Computed values

aluminium nitride, Sr_Al defect, charge state -1, free-carrier scattering neglected, defect concentration 1 × 10²⁰ cm⁻³, directionally averaged; HSE06 (partly with r²SCAN force constants) + T-matrix and Boltzmann transport (remark: the same calculation in r2SCAN missed its lab check on dopants that give free carriers; the defect's scattering is probably a little low); relative decrease in lattice thermal conductivity κL at 300 K 66 %; defect contribution to the thermal resistivity at 300 K 5.8 m K/kW
bixbyite indium sesquioxide, Sr_In defect, S₆ site of the In sublattice, net charge -1, 1x10^20 defects per cm^3, ignoring scattering by free electrons and holes; PBEsol (partly with r²SCAN force constants) + T-matrix and Boltzmann transport (remark: the same calculation in r2SCAN missed its lab check on dopants that give free carriers; the defect's scattering is probably a little low); relative decrease in lattice thermal conductivity κL at 300 K 9.0 %; defect contribution to the thermal resistivity at 300 K 7.7 m K/kW
3C-carborundum in F4̄3m, Zn_Si defect, charge state -2, free-carrier scattering neglected, defect concentration 1 × 10²⁰ cm⁻³; r²SCAN + T-matrix and Boltzmann transport (remark: this method missed its lab check on dopants that give free carriers; the defect's scattering is probably a little low; may not be converged in the phonon mesh); relative decrease in lattice thermal conductivity κL at 300 K 52 %; defect contribution to the thermal resistivity at 300 K 2.1 m K/kW
IGZO in R3m, Hf_Zn defect, ordered structure, charge state +2, phonon-carrier scattering neglected, defect concentration 1×10²⁰ cm⁻³, directionally averaged; r²SCAN + T-matrix and Boltzmann transport (remark: this method missed its lab check on dopants that give free carriers; the defect's scattering is probably a little low; the real, disordered material conducts heat much less well; probably a little high, from the phonon mesh); relative decrease in lattice thermal conductivity κL at 300 K 21 %; defect contribution to the thermal resistivity at 300 K 11 m K/kW
wurtzite ZnO in P63mc, La on Zn's site, charge +1, no free-carrier scattering, 1e20 defects/cm³, averaged over directions; PBEsol (partly with r²SCAN force constants) + T-matrix and Boltzmann transport (remark: the same calculation in r2SCAN missed its lab check on dopants that give free carriers; the defect's scattering is probably a little low); relative decrease in lattice thermal conductivity κL at 300 K 45 %; defect contribution to the thermal resistivity at 300 K 18 m K/kW
cubic boron nitride, Ni_B defect, neutral defect with 3 unpaired electrons, concentration 1 × 10²⁰ cm⁻³; HSE06 (partly with r²SCAN force constants) + T-matrix and Boltzmann transport (remark: the same calculation in r2SCAN missed its lab check; leaves out scattering by the defect's spin or reorientation; from a small supercell, whose images affect the defect strongly); relative decrease in lattice thermal conductivity κL at 300 K 57 %; defect contribution to the thermal resistivity at 300 K 1.5 m K/kW
germanium, H_Ge defect, charge state -3, off-site H (interstitial–vacancy-like), free-carrier scattering neglected, defect concentration 1×10²⁰ cm⁻³; HSE06 (partly with r²SCAN force constants) + T-matrix and Boltzmann transport (remark: the same calculation in r2SCAN missed its lab check on dopants that give free carriers; rough, as its electronic state depends on the k-points; rough, as an atom is too loosely held to be harmonic); relative decrease in lattice thermal conductivity κL at 300 K 61 %; defect contribution to the thermal resistivity at 300 K 24 m K/kW
baddeleyite-type hafnium dioxide, Y_Hf defect, charge state -1, free-carrier scattering neglected, defect concentration 1 × 10²⁰ cm⁻³, directionally averaged; HSE06 (partly with r²SCAN force constants) + T-matrix and Boltzmann transport (remark: the same calculation in r2SCAN missed its lab check on dopants that give free carriers; the defect's scattering is probably a little low; the host's anharmonic force constants fit less well than usual); relative decrease in lattice thermal conductivity κL at 300 K 6.1 %; defect contribution to the thermal resistivity at 300 K 5.0 m K/kW
elemental silicon, Au_Si defect, charge state -1, free-carrier scattering neglected, defect concentration 1 × 10²⁰ cm⁻³; HSE06 (partly with r²SCAN force constants) + T-matrix and Boltzmann transport (remark: the same calculation in r2SCAN missed its lab check on dopants that give free carriers; rough, as its electronic state depends on the k-points; the force constants are rough); relative decrease in lattice thermal conductivity κL at 300 K 75 %; defect contribution to the thermal resistivity at 300 K 17 m K/kW
gallium(III) nitride, Bi_Ga defect, defect charge q = 0, n_def = 1 × 10^20 cm^-3, orientation-averaged; HSE06 (partly with r²SCAN force constants) + T-matrix and Boltzmann transport (remark: the same calculation in r2SCAN missed its lab check); relative decrease in lattice thermal conductivity κL at 300 K 67 %; defect contribution to the thermal resistivity at 300 K 8.6 m K/kW
C in Fd-3m, Se on C's site, neutral, 1e20 defects/cm³; HSE06 (partly with r²SCAN force constants) + T-matrix and Boltzmann transport (remark: the same calculation in r2SCAN missed its lab check; from a small supercell, whose images affect the defect strongly; rough, as an atom is too loosely held to be harmonic; rough, as it relaxed to another structure than r2SCAN's; that move may be an artifact of one k-point; rough, as its distortion may be an artifact of one k-point); relative decrease in lattice thermal conductivity κL at 300 K 90 %; defect contribution to the thermal resistivity at 300 K 3.3 m K/kW
magnesia, Cd_Mg defect, with 1 × 10²⁰ cm⁻³ of charge-neutral defects; HSE06 (partly with r²SCAN force constants) + T-matrix and Boltzmann transport (remark: the same calculation in r2SCAN missed its lab check); relative decrease in lattice thermal conductivity κL at 300 K 24 %; defect contribution to the thermal resistivity at 300 K 5.8 m K/kW
gallium(III) phosphide, Zr_Ga defect, charge state +1, free-carrier scattering neglected, defect concentration 1 × 10²⁰ cm⁻³; HSE06 (partly with r²SCAN force constants) + T-matrix and Boltzmann transport (remark: the same calculation in r2SCAN missed its lab check on dopants that give free carriers; the defect's scattering is probably a little low; from a small supercell, whose images affect the defect strongly); relative decrease in lattice thermal conductivity κL at 300 K 65 %; defect contribution to the thermal resistivity at 300 K 16 m K/kW
zinc-blende BP in F-43m, Co on B's site, charge +1, 1 unpaired electron, no free-carrier scattering, 1e20 defects/cm³; HSE06 (partly with r²SCAN force constants) + T-matrix and Boltzmann transport (remark: the same calculation in r2SCAN missed its lab check on dopants that give free carriers; leaves out scattering by the defect's spin or reorientation; rough, as its spin state depends on the k-points); relative decrease in lattice thermal conductivity κL at 300 K 81 %; defect contribution to the thermal resistivity at 300 K 8.1 m K/kW
alpha-Al2O3 in R-3c, Ce on Al's site, charge +1, no free-carrier scattering, 1e20 defects/cm³, averaged over directions; r²SCAN + T-matrix and Boltzmann transport (remark: this method missed its lab check on dopants that give free carriers; the defect's scattering is probably a little low; may not be converged in the phonon mesh); relative decrease in lattice thermal conductivity κL at 300 K 35 %; defect contribution to the thermal resistivity at 300 K 13 m K/kW
aluminium arsenide, vacant As lattice site, charge state +3, free-carrier scattering neglected, defect concentration 1 × 10²⁰ cm⁻³; r²SCAN + T-matrix and Boltzmann transport (remark: this method missed its lab check on dopants that give free carriers; the defect's scattering is probably a little low; a lower structure may have been missed; this charge state may not be the stable one); relative decrease in lattice thermal conductivity κL at 300 K 78 %; defect contribution to the thermal resistivity at 300 K 35 m K/kW
monoclinic gallia, Er_Ga defect, neutral defects on octahedrally coordinated Ga sites at 1×10²⁰ cm⁻³, orientation-averaged; PBEsol (partly with r²SCAN force constants) + T-matrix and Boltzmann transport (remark: the same calculation in r2SCAN missed its lab check; probably a little high, from the phonon mesh); relative decrease in lattice thermal conductivity κL at 300 K 25 %; defect contribution to the thermal resistivity at 300 K 19 m K/kW
zinc-blende GeSi in F-43m, Fe on Ge's site, ordered model, neutral, 1e20 defects/cm³; r²SCAN + T-matrix and Boltzmann transport (remark: this method missed its lab check; the real, disordered material conducts heat much less well); relative decrease in lattice thermal conductivity κL at 300 K 34 %; defect contribution to the thermal resistivity at 300 K 4.0 m K/kW
cubic boron monoarsenide, Fe_B defect, charge state +1, free-carrier scattering neglected, defect concentration 1 × 10²⁰ cm⁻³; PBEsol (partly with r²SCAN force constants) + T-matrix and Boltzmann transport (remark: the same calculation in r2SCAN missed its lab check on dopants that give free carriers; from a small supercell, whose images affect the defect strongly); relative decrease in lattice thermal conductivity κL at 300 K 87 %; defect contribution to the thermal resistivity at 300 K 5.4 m K/kW
zinc-blende AlP in F-43m, Ge on Al's site, charge +1, no free-carrier scattering, 1e20 defects/cm³; r²SCAN + T-matrix and Boltzmann transport (remark: this method missed its lab check on dopants that give free carriers; the defect's scattering is probably a little low); relative decrease in lattice thermal conductivity κL at 300 K 39 %; defect contribution to the thermal resistivity at 300 K 6.1 m K/kW
wurtzite beryllia, Hᵢ defect, charge state -1, free-carrier scattering neglected, defect concentration 1 × 10²⁰ cm⁻³, directionally averaged; HSE06 (partly with r²SCAN force constants) + T-matrix and Boltzmann transport (remark: the same calculation in r2SCAN missed its lab check on dopants that give free carriers; the defect's scattering is probably a little low); relative decrease in lattice thermal conductivity κL at 300 K 46 %; defect contribution to the thermal resistivity at 300 K 2.2 m K/kW
gallium(III) arsenide, Hᵢ defect, charge state +1, free-carrier scattering neglected, defect concentration 1 × 10²⁰ cm⁻³; PBEsol (partly with r²SCAN force constants) + T-matrix and Boltzmann transport (remark: the same calculation in r2SCAN missed its lab check on dopants that give free carriers; the defect's scattering is probably a little low; from a small supercell, whose images affect the defect strongly; rough, as an atom is too loosely held to be harmonic); relative decrease in lattice thermal conductivity κL at 300 K 43 %; defect contribution to the thermal resistivity at 300 K 21 m K/kW
beta-Si3N4 in P63/m, Nb on Si's site, charge +1, no free-carrier scattering, 1e20 defects/cm³, averaged over directions; PBEsol (partly with r²SCAN force constants) + T-matrix and Boltzmann transport (remark: the same calculation in r2SCAN missed its lab check on dopants that give free carriers; the defect's scattering is probably a little low; may not be converged in the phonon mesh; this method makes the pure crystal's conductivity far too high; a defect's relative effect may be much too large); relative decrease in lattice thermal conductivity κL at 300 K 61 %
indium(III) phosphide, Sc_In defect, with 1 × 10²⁰ cm⁻³ of charge-neutral defects; r²SCAN + T-matrix and Boltzmann transport (remark: this method missed its lab check); relative decrease in lattice thermal conductivity κL at 300 K 57 %; defect contribution to the thermal resistivity at 300 K 20 m K/kW